Relaxed structures from a DFT study of interstitial O near the interface of SiO2 on 4H-SiC(1-100)

They can include metastable forms and reference structures, such as a clean host or a free molecule. Learned potentials proposed many of the starting structures, and made any amorphous part.

A periodic cell (C80H4O70Si112, charge -1, net moment 1 μB), relaxed in HSE06:
266
Lattice="12.3112 0 0 0 10.0772 0 -0.1149 0.7693 25.09" pbc="T T T"
Si 7.61 5.166 0.212
C 7.798 7.055 0.183
H 2.994 9.953 0.212
Si 4.494 5.164 0.323
C 1.484 7.168 0.289
Si 10.723 5.125 0.387
Si 1.466 5.269 0.356
C 10.746 7.015 0.37
C 4.514 6.944 0.64
Si 6.098 7.847 0.606
C 6.115 9.706 1.048
C 6.09 4.552 1.117
Si 12.274 2.631 1.199
Si 2.991 2.733 1.163
Si 6.115 2.704 1.204
C 9.133 4.526 1.164
C 12.278 4.518 1.206
Si 9.2 7.74 1.197
Si 12.263 7.737 1.212
C 3.013 9.597 1.249
C 9.168 9.638 1.189
C 12.208 9.615 1.23
Si 9.172 2.683 1.264
C 2.971 4.591 1.258
Si 3.001 7.725 1.257
Si 4.584 0.182 2.012
C 4.541 2.082 2.018
Si 1.47 0.165 2.081
Si 7.614 0.163 2.062
Si 10.692 0.17 2.118
C 1.497 2.047 2.07
C 7.632 2.06 2.107
C 10.726 2.064 2.108
Si 9.158 5.205 2.938
Si 6.101 5.26 2.901
C 6.134 7.118 2.895
Si 3.017 5.227 2.996
Si 12.261 5.186 2.977
C 2.999 7.112 3.026
C 9.195 7.098 2.957
C 12.263 7.086 2.976
Si 1.49 2.688 3.841
Si 4.556 2.701 3.806
Si 7.639 2.698 3.849
C 4.571 4.587 3.827
C 7.63 4.584 3.827
C 10.707 4.579 3.841
Si 4.615 7.728 3.785
Si 7.62 7.718 3.797
C 4.581 9.627 3.805
C 7.639 9.612 3.834
Si 10.721 2.692 3.859
C 1.48 4.574 3.881
Si 1.476 7.729 3.882
Si 10.72 7.718 3.851
C 1.472 9.617 3.858
C 10.711 9.607 3.873
Si 3.037 0.169 4.7
Si 6.105 0.174 4.701
Si 9.17 0.17 4.729
Si 12.253 0.173 4.739
C 3.028 2.067 4.712
C 6.095 2.07 4.702
C 9.183 2.067 4.739
C 12.259 2.068 4.734
Si 1.482 5.215 5.641
Si 4.573 5.225 5.59
Si 7.644 5.226 5.593
Si 10.717 5.218 5.611
C 4.578 7.119 5.599
C 7.662 7.116 5.605
C 10.727 7.107 5.63
C 1.48 7.108 5.657
Si 3.027 2.699 6.473
Si 6.107 2.7 6.458
Si 9.191 2.7 6.5
Si 12.255 2.7 6.495
C 3.036 4.589 6.509
C 6.105 4.587 6.475
C 9.187 4.589 6.498
C 12.245 4.587 6.519
Si 3.044 7.733 6.494
Si 6.121 7.737 6.472
Si 9.187 7.737 6.497
Si 12.254 7.735 6.524
C 3.03 9.623 6.486
C 6.115 9.627 6.482
C 9.191 9.626 6.507
C 12.257 9.623 6.514
C 4.572 2.073 7.329
Si 4.575 10.255 7.348
C 1.48 2.074 7.363
C 7.645 2.076 7.358
C 10.731 2.083 7.408
Si 1.49 10.257 7.373
Si 7.652 10.259 7.367
Si 10.728 10.262 7.397
Si 6.109 5.224 8.231
C 6.134 7.115 8.25
Si 3.04 5.221 8.285
Si 9.194 5.228 8.266
Si 12.243 5.223 8.29
C 3.047 7.115 8.285
C 9.199 7.12 8.28
C 12.254 7.115 8.309
Si 1.473 2.697 9.123
Si 4.58 2.705 9.072
Si 7.648 2.708 9.116
C 7.642 4.595 9.099
Si 4.612 7.732 9.138
C 4.584 9.616 9.119
C 7.667 9.634 9.145
Si 10.736 2.713 9.185
C 1.475 4.587 9.154
C 4.597 4.593 9.169
C 10.712 4.604 9.22
Si 1.499 7.742 9.156
Si 7.662 7.748 9.15
Si 10.714 7.748 9.191
C 1.487 9.629 9.157
C 10.741 9.637 9.179
C 3.04 2.047 9.905
C 6.096 2.071 9.953
C 9.18 2.081 10.017
Si 3.049 10.228 9.998
Si 6.116 10.266 9.983
Si 9.203 10.277 10.041
C -0.028 2.099 10.106
Si -0.037 10.272 10.078
Si 7.639 5.239 10.837
Si 1.472 5.24 10.912
C 1.507 7.13 10.936
C 4.66 7.118 10.925
C 7.671 7.138 10.937
Si 4.641 5.225 10.97
Si 10.706 5.262 11.017
C 10.7 7.155 11
Si 3.028 2.708 11.593
Si 6.058 2.682 11.697
C 3.027 4.592 11.73
Si 9.198 2.693 11.779
C 6.199 4.554 11.848
C 9.111 4.57 11.775
Si 3.103 7.701 11.761
Si -0.04 7.767 11.81
Si 6.167 7.811 11.824
C 3.066 9.574 11.784
C 6.129 9.684 11.752
C 9.215 9.704 11.835
Si -0.023 2.762 11.912
C -0.054 4.656 11.924
Si 9.165 7.827 11.867
C -0.026 9.633 11.88
C 1.607 2.07 12.635
C 4.505 2.099 12.574
C 7.594 2.13 12.622
Si 4.583 10.287 12.635
C 10.726 2.101 12.7
Si 1.564 10.245 12.666
Si 7.64 10.342 12.653
Si 10.759 10.309 12.781
O 8.692 4.944 13.13
O 3.284 6.924 13.208
O 12.228 7.108 13.313
Si 2.984 5.339 13.428
Si 7.152 4.447 13.5
O 6.378 7.519 13.456
O 8.965 7.579 13.499
Si 0.081 5.512 13.606
H 10.656 2.489 13.725
O 2.114 2.542 13.918
O 7.307 2.838 13.862
H 4.623 9.841 14.042
Si 3.754 2.79 14.102
O 1.564 5.261 14.178
O 7.603 9.744 14.171
O 1.733 9.8 14.212
O 3.997 4.412 14.305
Si 7.652 8.119 14.317
O 10.851 9.885 14.365
O 6.654 5.126 14.84
O 11.404 5.082 14.806
O 4.197 2.104 15.469
O 2.834 7.808 15.632
Si 1.804 9.063 15.638
O 7.669 7.86 15.911
Si 11.224 9.454 15.884
O 0.287 8.596 15.957
Si 11.355 4.701 16.375
Si 6.123 5.185 16.357
O 5.08 6.421 16.4
O 11.017 3.122 16.483
O 10.027 8.623 16.535
Si 4.001 7.554 16.735
O 2.345 10.124 16.749
O 11.472 0.643 16.846
Si 4.225 2.853 16.903
O 5.504 3.811 16.939
O 4.68 9.033 17.003
O 2.97 3.846 17.113
O 0.469 4.933 17.148
O 10.148 5.503 17.068
O 7.437 5.316 17.239
Si 8.57 8.398 17.182
Si 11.69 2.065 17.506
O 0.937 2.433 17.723
Si 3.678 10.154 17.683
O 7.968 9.77 17.848
O 4.258 1.576 17.901
Si 1.548 3.929 17.855
Si 8.816 5.595 17.979
O 3.179 7.149 18.075
O 8.688 7.203 18.305
O 11.051 2.228 18.972
O 8.92 4.444 19.122
O 3.347 9.575 19.155
O 1.837 4.338 19.387
Si 3.479 7.976 19.44
Si 8.172 10.297 19.402
O 9.727 9.859 19.612
O 7.982 1.868 19.727
O 5.039 7.582 19.718
Si 8.56 3.365 20.303
O 7.164 9.331 20.251
O 11.917 8.327 20.378
O 2.305 7.612 20.467
Si 11.273 2.286 20.578
Si 6.093 8.217 20.791
Si 10.794 9.462 20.765
Si 1.251 4.418 20.896
O 0.504 5.856 21.038
O 11.552 0.782 21.111
O 9.892 2.931 21.121
O 0.179 3.222 21.052
Si 0.812 7.449 21.073
O 7.713 4.339 21.341
O 6.802 6.916 21.471
O 5.019 9.088 21.624
O 9.815 8.964 21.931
O 2.462 4.186 21.976
Si 7.743 5.766 22.177
O 9.23 6.459 22.266
O 0.887 7.963 22.581
Si 9.472 7.878 23.052
Si 4.627 9.521 23.109
O 4.961 1.011 23.406
O 3.07 9.188 23.375
Si 2.739 4.506 23.548
O 7.343 5.479 23.725
Si 1.523 8.858 23.744
O 0.776 10.318 23.743
O 7.659 0.965 23.836
O 10.489 0.845 23.923
O 1.44 5.406 23.944
O 4.081 5.404 23.854
O 8.144 8.215 23.924
O 10.754 8.042 24.042
O 5.685 8.771 24.017
H 10.64 5.466 24.067
Si 6.169 1.29 24.469
Si 11.968 1.023 24.612
Si 9.065 1.205 24.623
O 2.822 3.239 24.599
O 12.191 2.64 24.81
O 6.065 2.882 24.773
O 9.108 2.821 24.854

A periodic cell (C80H4O70Si112, charge -2), relaxed in HSE06:
266
Lattice="12.3112 0 0 0 10.0772 0 -0.1149 0.7693 25.09" pbc="T T T"
Si 7.6 5.16 0.222
C 7.782 7.048 0.169
H 2.999 9.934 0.219
Si 4.496 5.221 0.319
Si 1.478 5.267 0.349
C 1.491 7.163 0.294
Si 10.721 5.118 0.397
C 10.742 7.006 0.378
Si 6.049 7.855 0.456
C 4.519 6.945 0.572
C 6.107 9.695 1.024
C 6.092 4.547 1.117
Si 12.277 2.624 1.204
Si 2.991 2.732 1.163
Si 6.113 2.707 1.197
C 9.133 4.52 1.172
C 12.28 4.511 1.204
C 2.969 4.584 1.25
Si 3.068 7.681 1.238
Si 9.181 7.731 1.196
Si 12.271 7.726 1.213
C 9.163 9.63 1.189
C 12.206 9.606 1.237
Si 9.168 2.677 1.271
C 3.014 9.574 1.255
Si 4.583 0.167 2.003
C 4.542 2.073 2.016
Si 1.478 0.148 2.081
Si 7.6 0.144 2.053
Si 10.689 0.16 2.12
C 1.498 2.036 2.075
C 7.629 2.046 2.108
C 10.726 2.057 2.114
Si 9.155 5.198 2.943
Si 6.099 5.27 2.894
Si 3.027 5.231 2.98
Si 12.268 5.179 2.976
C 2.996 7.109 3.039
C 6.152 7.093 2.996
C 9.197 7.092 2.963
C 12.267 7.079 2.983
Si 1.494 2.683 3.839
Si 4.558 2.696 3.799
Si 7.64 2.691 3.847
C 4.572 4.576 3.825
C 7.634 4.572 3.833
C 10.711 4.572 3.845
Si 4.621 7.713 3.786
Si 7.624 7.706 3.822
Si 10.723 7.708 3.85
C 4.584 9.62 3.807
C 7.642 9.605 3.838
Si 10.723 2.686 3.862
C 1.486 4.568 3.881
Si 1.485 7.72 3.883
C 1.473 9.609 3.865
C 10.712 9.599 3.878
Si 3.041 0.16 4.695
Si 6.106 0.165 4.697
Si 9.171 0.163 4.728
Si 12.256 0.166 4.738
C 3.03 2.058 4.715
C 6.097 2.062 4.705
C 9.186 2.06 4.745
C 12.261 2.061 4.74
Si 1.487 5.21 5.637
Si 4.577 5.222 5.581
Si 7.649 5.223 5.59
Si 10.721 5.211 5.611
C 4.575 7.114 5.617
C 7.682 7.11 5.637
C 10.732 7.101 5.637
C 1.48 7.102 5.668
Si 3.031 2.693 6.469
Si 6.11 2.696 6.454
Si 9.194 2.695 6.499
Si 12.259 2.694 6.495
C 3.04 4.582 6.512
C 6.108 4.582 6.477
C 9.193 4.582 6.504
C 12.25 4.581 6.524
Si 3.046 7.726 6.498
Si 6.125 7.728 6.472
Si 9.197 7.731 6.51
Si 12.258 7.728 6.527
C 3.033 9.617 6.491
C 6.12 9.619 6.487
C 9.196 9.621 6.514
C 12.26 9.617 6.52
C 4.576 2.067 7.332
Si 4.579 10.248 7.346
C 1.483 2.068 7.367
C 7.648 2.07 7.362
C 10.735 2.077 7.414
Si 1.494 10.251 7.371
Si 7.655 10.253 7.366
Si 10.732 10.257 7.397
Si 6.114 5.219 8.228
Si 3.044 5.216 8.282
Si 9.2 5.222 8.266
Si 12.248 5.218 8.29
C 3.049 7.109 8.296
C 6.138 7.11 8.259
C 9.209 7.114 8.297
C 12.257 7.11 8.318
Si 1.477 2.691 9.121
Si 4.585 2.699 9.07
Si 7.652 2.703 9.114
C 7.646 4.59 9.103
Si 4.616 7.726 9.14
C 4.588 9.61 9.123
C 7.672 9.628 9.15
Si 10.741 2.708 9.185
C 1.479 4.581 9.158
C 4.601 4.588 9.173
C 10.717 4.599 9.227
Si 1.502 7.736 9.16
Si 7.667 7.742 9.153
Si 10.721 7.743 9.199
C 1.491 9.623 9.161
C 10.746 9.632 9.186
C 3.044 2.041 9.908
C 6.1 2.066 9.956
C 9.184 2.075 10.021
Si 3.053 10.222 9.997
Si 6.12 10.26 9.983
Si 9.207 10.271 10.042
C -0.023 2.094 10.111
Si -0.032 10.267 10.079
Si 7.644 5.234 10.837
Si 1.476 5.235 10.912
C 1.511 7.125 10.944
C 4.664 7.113 10.932
C 7.676 7.133 10.946
Si 4.645 5.22 10.969
Si 10.711 5.257 11.018
C 10.706 7.15 11.012
Si 3.032 2.703 11.592
Si 6.064 2.677 11.696
C 3.031 4.587 11.734
Si 9.203 2.688 11.779
C 9.116 4.566 11.779
Si 3.108 7.696 11.764
Si -0.034 7.762 11.816
Si 6.171 7.806 11.828
C 3.07 9.569 11.787
C 6.134 9.68 11.756
C 9.22 9.699 11.84
Si -0.018 2.757 11.912
C 6.204 4.548 11.851
C -0.049 4.651 11.929
Si 9.17 7.821 11.872
C -0.022 9.628 11.885
C 1.612 2.066 12.638
C 4.51 2.095 12.576
C 7.599 2.125 12.624
Si 4.587 10.283 12.636
C 10.73 2.096 12.704
Si 1.569 10.241 12.666
Si 7.644 10.338 12.654
Si 10.764 10.304 12.783
O 8.697 4.939 13.135
O 3.287 6.919 13.214
O 12.236 7.104 13.322
Si 2.989 5.335 13.428
Si 7.157 4.442 13.499
O 6.381 7.519 13.464
O 8.97 7.577 13.507
Si 0.087 5.506 13.608
H 10.661 2.485 13.727
O 2.12 2.535 13.922
O 7.313 2.833 13.866
H 4.626 9.84 14.044
Si 3.76 2.786 14.102
O 1.57 5.254 14.183
O 7.607 9.744 14.175
O 1.735 9.797 14.214
O 4.001 4.408 14.308
Si 7.657 8.119 14.322
O 10.855 9.883 14.37
O 6.659 5.12 14.841
O 11.412 5.078 14.811
O 4.205 2.104 15.471
O 2.837 7.806 15.636
Si 1.809 9.063 15.64
O 7.674 7.862 15.917
Si 11.228 9.453 15.888
O 0.292 8.597 15.964
Si 11.36 4.698 16.379
Si 6.128 5.184 16.357
O 5.087 6.423 16.395
O 11.021 3.12 16.486
O 10.033 8.621 16.541
Si 4.008 7.555 16.737
O 2.351 10.126 16.747
O 11.475 0.643 16.848
Si 4.227 2.853 16.904
O 5.505 3.814 16.943
O 4.687 9.036 16.994
O 2.97 3.841 17.115
O 10.153 5.502 17.068
O 0.472 4.929 17.155
O 7.442 5.315 17.237
Si 8.575 8.397 17.19
Si 11.691 2.064 17.513
O 0.939 2.43 17.729
Si 3.685 10.152 17.681
O 4.264 1.575 17.9
Si 1.552 3.926 17.867
O 7.976 9.767 17.859
Si 8.821 5.59 17.982
O 3.192 7.15 18.077
O 8.694 7.198 18.308
O 11.048 2.228 18.974
O 8.926 4.436 19.117
O 3.356 9.572 19.15
O 1.845 4.333 19.394
Si 3.5 7.974 19.447
Si 8.184 10.293 19.417
O 9.74 9.855 19.618
O 7.989 1.865 19.731
O 5.064 7.577 19.7
Si 8.56 3.366 20.311
O 7.176 9.331 20.264
O 11.945 8.332 20.373
O 2.326 7.604 20.467
Si 11.275 2.288 20.584
Si 6.09 8.225 20.801
Si 10.815 9.457 20.77
Si 1.262 4.417 20.91
O 0.175 3.23 21.045
O 0.519 5.859 21.035
O 11.562 0.784 21.107
O 9.892 2.931 21.125
Si 0.834 7.45 21.084
O 7.71 4.347 21.331
O 6.795 6.925 21.484
O 4.975 9.111 21.566
O 9.844 8.948 21.932
O 2.464 4.164 21.981
Si 7.745 5.772 22.184
O 9.239 6.453 22.239
O 0.908 7.968 22.584
Si 9.498 7.858 23.053
Si 4.621 9.58 23.062
O 3.067 9.246 23.324
O 4.943 1.077 23.361
Si 2.754 4.484 23.562
O 7.365 5.471 23.726
O 0.77 10.31 23.747
O 7.666 0.982 23.82
Si 1.547 8.861 23.758
O 10.488 0.836 23.925
O 4.106 5.338 23.858
O 1.45 5.395 23.937
O 8.175 8.187 23.917
O 5.807 8.92 23.887
O 10.775 8.023 24.045
H 10.629 5.459 24.075
Si 6.161 1.287 24.443
Si 11.967 1.012 24.621
Si 9.063 1.203 24.625
O 2.796 3.209 24.606
O 12.184 2.631 24.816
O 6.077 2.879 24.769
O 9.119 2.818 24.86

A periodic cell (C80H4O70Si112, charge -2), relaxed in HSE06:
266
Lattice="12.3112 0 0 0 10.0772 0 -0.1149 0.7693 25.09" pbc="T T T"
Si 7.55 5.139 0.193
Si 4.476 5.279 0.208
C 1.417 7.162 0.237
C 4.519 7.18 0.206
H 2.982 10.001 0.191
Si 10.682 5.128 0.322
Si 1.416 5.276 0.316
C 10.67 7.01 0.317
C 7.582 6.99 0.367
Si 2.969 2.774 1.129
C 9.097 4.519 1.135
C 6.008 4.556 1.093
Si 2.978 7.743 1.133
Si 6.063 7.75 1.113
Si 9.12 7.73 1.086
Si 12.232 2.631 1.162
Si 6.034 2.679 1.165
Si 9.131 2.685 1.238
C 12.241 4.516 1.18
C 2.972 4.662 1.202
Si 12.19 7.726 1.162
C 2.978 9.613 1.218
C 6.104 9.64 1.194
C 9.125 9.645 1.213
C 12.167 9.612 1.206
Si 1.431 0.174 2.041
Si 4.531 0.186 2.035
C 1.47 2.069 2.037
C 4.486 2.085 2.026
Si 7.61 0.173 2.103
Si 10.657 0.162 2.104
C 7.576 2.071 2.085
C 10.689 2.06 2.088
Si 6.058 5.208 2.89
Si 9.135 5.222 2.9
Si 12.229 5.186 2.94
C 2.995 7.125 2.937
C 6.076 7.103 2.909
C 9.178 7.108 2.948
C 12.235 7.085 2.944
Si 2.99 5.239 2.956
Si 1.461 2.693 3.813
Si 4.516 2.697 3.804
Si 7.604 2.7 3.829
Si 10.693 2.693 3.832
C 4.531 4.586 3.822
C 7.601 4.586 3.809
C 10.679 4.578 3.82
Si 1.455 7.731 3.82
Si 4.545 7.737 3.801
Si 7.634 7.717 3.799
Si 10.694 7.714 3.827
C 1.447 9.621 3.83
C 4.54 9.627 3.823
C 1.459 4.582 3.851
C 7.619 9.61 3.864
C 10.691 9.607 3.868
Si 2.995 0.171 4.699
Si 6.077 0.173 4.707
Si 9.158 0.168 4.732
Si 12.23 0.172 4.721
C 2.99 2.067 4.708
C 6.063 2.069 4.697
C 9.153 2.067 4.723
C 12.233 2.069 4.716
Si 1.461 5.215 5.613
Si 4.544 5.216 5.585
Si 7.621 5.218 5.579
Si 10.696 5.216 5.587
C 1.469 7.109 5.615
C 4.55 7.112 5.593
C 7.631 7.109 5.596
C 10.712 7.105 5.618
Si 2.998 2.695 6.468
Si 6.083 2.695 6.453
Si 9.169 2.696 6.484
Si 12.235 2.697 6.478
C 3.009 4.585 6.501
C 6.081 4.583 6.466
C 9.167 4.585 6.483
C 12.227 4.585 6.501
Si 3.015 7.731 6.485
Si 6.097 7.734 6.468
Si 9.172 7.731 6.484
Si 12.241 7.731 6.5
C 3.004 9.62 6.485
C 6.091 9.622 6.486
C 9.176 9.621 6.509
C 12.242 9.62 6.503
C 4.547 2.068 7.326
C 7.625 2.07 7.349
Si 4.55 10.25 7.348
C 1.455 2.07 7.361
C 10.712 2.078 7.397
Si 1.467 10.253 7.372
Si 7.635 10.253 7.364
Si 10.715 10.256 7.392
Si 6.091 5.216 8.225
C 6.115 7.108 8.245
Si 3.02 5.214 8.279
Si 9.179 5.22 8.253
Si 12.23 5.217 8.275
C 3.03 7.108 8.276
C 9.183 7.113 8.268
C 12.245 7.11 8.291
Si 1.455 2.69 9.122
Si 4.561 2.697 9.071
Si 7.634 2.699 9.108
C 1.457 4.58 9.149
C 7.627 4.587 9.089
Si 4.595 7.723 9.139
Si 7.648 7.74 9.143
C 4.567 9.608 9.118
C 7.655 9.625 9.14
Si 10.724 2.705 9.178
C 4.579 4.586 9.164
C 10.699 4.597 9.208
Si 1.485 7.734 9.151
Si 10.705 7.74 9.178
C 1.473 9.621 9.155
C 10.734 9.63 9.177
C 3.021 2.039 9.907
C 6.081 2.062 9.945
C 9.168 2.071 10.009
Si 3.034 10.22 10.001
Si 6.103 10.256 9.981
Si 9.194 10.266 10.037
C -0.042 2.091 10.11
Si -0.043 10.264 10.085
Si 7.629 5.228 10.83
Si 1.459 5.229 10.911
C 1.499 7.119 10.929
C 4.649 7.106 10.928
C 7.663 7.127 10.928
Si 4.628 5.213 10.97
Si 10.698 5.249 11.008
C 10.695 7.144 10.986
Si 3.014 2.692 11.602
Si 6.05 2.671 11.692
C 3.012 4.583 11.731
C 6.124 9.673 11.746
Si 9.192 2.678 11.774
C 6.192 4.543 11.843
C 9.103 4.556 11.764
Si 3.093 7.691 11.766
Si -0.046 7.758 11.802
Si 6.163 7.8 11.828
C 3.062 9.563 11.782
C 9.212 9.692 11.828
Si -0.029 2.745 11.925
C 12.245 4.643 11.925
Si 9.159 7.815 11.859
C -0.022 9.621 11.887
C 4.5 2.088 12.566
C 7.587 2.116 12.613
Si 4.58 10.276 12.634
C 1.604 2.043 12.662
C 10.715 2.082 12.704
Si 1.574 10.21 12.707
Si 7.636 10.327 12.651
Si 10.759 10.286 12.788
O 8.687 4.931 13.117
O 3.258 6.925 13.221
O 12.224 7.101 13.3
Si 2.974 5.333 13.434
Si 7.149 4.438 13.502
O 6.385 7.51 13.454
O 8.967 7.563 13.485
Si 0.067 5.508 13.61
H 10.64 2.469 13.729
O 2.127 2.527 13.935
O 7.302 2.825 13.851
H 4.628 9.829 14.039
Si 3.77 2.782 14.107
O 1.551 5.242 14.174
O 1.808 9.706 14.231
O 7.607 9.728 14.164
O 4.002 4.408 14.288
Si 7.664 8.102 14.328
O 10.873 9.834 14.355
O 6.664 5.118 14.84
O 11.385 5.116 14.812
O 4.267 2.098 15.451
Si 1.864 9.011 15.702
O 2.874 7.738 15.824
O 7.708 7.84 15.912
Si 11.259 9.399 15.88
O 0.329 8.551 15.954
O 11.087 3.087 16.383
Si 11.381 4.679 16.374
Si 6.185 5.182 16.383
O 5.179 6.444 16.433
O 10.065 8.57 16.529
O 11.517 0.61 16.799
O 2.386 10.11 16.775
Si 4.267 2.852 16.889
O 5.54 3.813 16.941
Si 4.116 7.561 16.886
O 3.002 3.846 17.016
O 4.739 9.076 17.041
O 0.509 4.91 17.113
O 10.198 5.428 17.142
O 7.526 5.252 17.22
Si 8.607 8.371 17.208
Si 11.741 2.042 17.434
O 0.991 2.406 17.645
Si 3.711 10.16 17.742
Si 1.599 3.901 17.796
O 4.264 1.601 17.906
O 8.021 9.735 17.857
Si 8.856 5.552 18.047
O 3.525 7.146 18.321
O 8.73 7.165 18.31
O 11.087 2.241 18.878
O 8.927 4.439 19.218
O 3.376 9.617 19.212
O 1.934 4.287 19.319
Si 8.133 10.25 19.454
O 8.028 1.847 19.704
Si 3.668 8.064 19.683
O 9.7 9.807 19.673
O 12.096 8.329 20.054
O 6.958 9.466 20.203
Si 8.629 3.266 20.347
O 5.103 7.898 20.286
Si 11.366 2.22 20.482
O 2.381 7.637 20.556
Si 10.944 9.378 20.624
Si 1.297 4.402 20.806
O 11.716 0.715 20.925
O 0.551 5.835 20.886
O 0.252 3.188 20.951
Si 0.834 7.441 20.95
O 10.001 2.811 21.089
O 6.869 6.49 21.226
Si 6.519 8.157 21.288
O 7.842 4.09 21.512
O 2.468 4.183 21.936
O 10.352 8.683 21.882
O 7.926 8.531 22.127
Si 7.776 5.591 22.206
O 9.187 6.352 22.528
O 0.681 7.902 22.483
O 5.498 8.293 22.633
Si 9.26 7.988 22.89
O 2.902 8.996 23.188
Si 2.716 4.515 23.5
Si 1.358 8.777 23.632
Si 4.455 8.902 23.634
O 0.693 10.28 23.699
O 4.051 5.418 23.796
O 7.213 5.394 23.751
O 4.896 10.489 23.782
O 10.411 0.846 23.907
O 7.571 0.931 23.891
O 1.412 5.398 23.913
H 10.666 5.397 24.038
O 10.595 8.091 24.028
O 8.29 8.462 24.466
Si 11.901 1.001 24.572
Si 6.103 1.105 24.582
Si 8.996 1.186 24.631
O 2.81 3.261 24.575
O 12.152 2.619 24.786
O 5.876 2.712 24.788
O 9.037 2.809 24.839
